trigonal GaAl2In3N6 (space group P31m, trigonal) was studied in r2SCAN meta-GGA, where its calculated band gap equals 1.18 eV.
A sheet of 2H-NbS2 (space group P63/mmc) (2 layers) was studied in vdW-DF-C09, where its N(E) within ~0.2 eV of EF equals 0.857 states/eV per atom.
Within DFT (PBEsol), trigonal Co2FeSi6 (space group P-3m1, trigonal) (remark: without LO-TO splitting) is found to have a highest optical phonon frequency at Γ of 386 cm⁻¹.
monoclinic PtP2SnSe6 (space group C2, monoclinic) was studied in rev-vdW-DF2, where its formation energy from the elements equals -0.14 eV atom⁻¹.
monoclinic Co5Fe2 (space group C2/m, monoclinic) was studied in DFT (PBE), where its minimum atomic pair distance r_min equals 2.444 angstrom.
cubic Cr3Si (space group Fm-3m, cubic) was studied in DFT (PBEsol), where its calculated band gap equals 0.00 eV. In experiments on Cr3Si (A15, Pm-3n), the band gap is 0 eV (metallic, no gap).
the perovskite MnCaO3(100) surface (space group Pnma, orthorhombic) (8.0 Å thin film) was studied in DFT (PBE) (remark: not the ground state), where its maximum atom-resolved spin moment equals 2.303 Bohr magnetons.
Within PET-OMat-S (machine-learned potential), PbCdSnSe3 (space group Cm) is found to have a Hill shear modulus of 17.24 GPa, a VRH Young's modulus of 44.43 GPa, a highest zone-center phonon frequency of the computed cell of 146.0 cm⁻¹, an isotropic Poisson ratio (VRH) of 0.289, a longitudinal sound speed in the polycrystalline material of 2.914 km/s and a S-wave velocity of the polycrystalline material of 1.588 km/s.
A substitutional Sb impurity at the Si site (site 4 of 6) in monoclinic ordered Ge0.4Si0.6 (space group Cm, monoclinic) (1 in every 18 substituted) was studied in r2SCAN meta-GGA, where its cell parameter a equals 13.05 angstrom, its b-axis length equals 3.940 angstrom, its c equals 9.604 angstrom, its doped-site bond distance d_avg, averaged over the 4 nearest neighbours equals 2.600 angstrom and its change in cell volume per atom equals 1.766 %.
Within DFT (PBE), orthorhombic ordered Al0.5Ga0.5Sb (space group C222, orthorhombic) is found to have a V/N of 24.3 Å3/atom.
Within PET-OMAD-S (machine-learned potential), tetragonal ordered TlIn0.25Ga0.75Se2 (space group P-42m, tetragonal) is found to have a formation energy from the elements of -0.52 eV atom⁻¹.
Within DFT (PBEsol), a substitutional P impurity at the O site (site 2 of 6) in β-Ti4Bi2O11 (with 9.09% phosphorus) (remark: doubtful) is found to have a calculated widest gap in the density of states around EF of 0.709 eV. As measured, undoped Ti4Bi2O11 (monoclinic, C2/c) has an optical gap of 3.24 eV (powder, UV-Vis diffuse reflectance).